DFT results

crystal	case	method	remark	shift of the onset of the O K-edge absorption (relative to the same atom without the defect) [eV]	shift of the centroid of the O K-edge absorption (relative to the same atom without the defect) [eV]
low-density a-InGaZnO₄ model with ρ = 5.53 g·cm⁻³	O atom (of a hydroxyl; neighbours In at 2.19 Å (which has 6 O), In at 2.20 Å (6 O), Zn at 2.27 Å (4 O); H at 0.981 Å; 0.98 Å from the defect) at interstitial H (charge +1; as a hydroxyl; nearest metals In at 2.6 Å, In at 2.6 Å, Zn at 2.8 Å, Ga at 3.0 Å and Ga at 3.0 Å)	r2SCAN with a full core hole	such values missed their lab check; a learned potential made the glass	2.28	0.71